First-principles data

An O atom (bonded to 3 Ga; 2.19 Å from the defect) at an O vacancy (charge +2; the missing O was bonded to 3 Ga; nearest metals Ga at 1.9 Å, Ga at 2.1 Å, Ga at 2.4 Å, Ga at 3.1 Å and In at 3.3 Å) in amorphous indium-gallium oxide (1:2 In:Ga) was studied in LAK on r2SCAN geometries (remark: such values missed their lab check; a learned potential made the glass), where its ¹⁷O quadrupole coupling constant (C_Q) equals 5.68 MHz.

Within DFT-r2SCAN, an O atom (bonded to 2 Ga; 3.05 Å from the defect) at an O vacancy holding one H (charge -1; as H on metal; the missing O was bonded to 3 Ga; nearest metals Ga at 1.6 Å, Ga at 1.9 Å, Ga at 2.1 Å, Ga at 3.2 Å and Ga at 3.4 Å) in amorphous Ga2O3 (remark: such values missed their lab check; a learned potential made the glass; metals trap two of the electrons) is found to have a ¹⁷O quadrupole coupling constant (C_Q) of -6.15 MHz and a quadrupolar asymmetry parameter η_Q of 0.53.

Within r2SCAN+rVV10, α-In2Se3-type monolayer Ga2S2Se (S-Ga-Se-Ga-S, bottom to top) (in a form that is polar, but stacked as AbBaC, on its own relaxed lattice) (remark: not checked against measurements) is found to have a total-energy difference E − E(polar) of 0.46 meV per 5-atom cell.

Mg-doped, O-deficient tetragonal HfO2 (P42/nmc) with Mg on 6.25% of cation sites and compensating vacancies on 3.12% of O sites (clamped to the polar phase's (111) plane at -2% biaxial strain, in its own lowest orientation, one quasi-random Hf30Mg2O62 cell) was studied in DFT-r2SCAN (remark: the same calculation in r2SCAN+rVV10 missed its lab check; the tetragonal cell is distorted, and is tetragonal only on average), where its energy referenced to the polar Pca21 film equals -4.4 meV per formula unit.